{"compound": "ScAlCl₆", "space_group": "C2, #5", "method": "vdW-DF-cx", "volume [Å³/atom]": 24}
{"compound": "TiSeTe", "space_group": "C2/m, #12", "method": "r2SCAN+rVV10+SOC", "remark": "doubtful: it includes the strain energy of another functional's geometry", "energy of formation [eV/atom]": -1.1}
{"compound": "calcium nickel nitride", "space_group": "P4₂/mmc, #131", "method": "DFT-PBEsol", "remark": "doubtful: two programs disagree under PBEsol", "Drude plasma energy (along c) [eV]": 0.934, "resistivity times mean free path, ρλ (along c) [10⁻¹⁶ Ω m²]": 255.3}
{"compound": "BiInS₃", "space_group": "P2₁/m, #11", "method": "DFT-PBEsol", "static permittivity": 33}